Computed values

## BRu [P6̄m2]
r²SCAN results
cell volume per atom: 10.1 Å³ per atom

## CaPPd₂Si [I4mm]
r2SCAN+rVV10 results
cell volume per atom: 16.8 Å³ per atom

## C₂Mo₃N₃Ta₂ [P3m1]
optB88-vdW results
N(E) within ~0.2 eV of E_F: 0.213 states/eV per atom

## HKNaSb [P3m1]
r2SCAN+D3(BJ)-ATM results
ε(0): 10.9

## Au₂PtRh₅Zn₄ [I4/mmm]
r²SCAN results
N(E) within ~0.4 eV of E_F: 0.918 states/eV per atom
Γ-point frequency of the computational cell's topmost phonon branch: 244.2 1/cm
energy of mixing ΔE_mix (reference states: Pt₃AuZn₂ and Rh₃AuZn₂, both in space group P4/mmm): -4.104 meV atom⁻¹

## BTi [Cmcm]
PBEsol results
polycrystalline transverse sound velocity: 6.520 km s⁻¹
Debye temperature Θ_D from the average sound velocity: 977.1 K
measured: BTi (Pnma): Debye temperature = 662 K (calorimetric, traces of TiB2, low-temperature specific heat)

## MoSnTe₄ [P6̄m2]
HSE06 results
N(E) within ~0.2 eV of E_F: 0.283 states/eV per atom

## Cs2Cd2SPo2 [C2/m], +2% uniaxial strain along [001]
LDA results
σ (uniaxial, tension positive): 0.311 GPa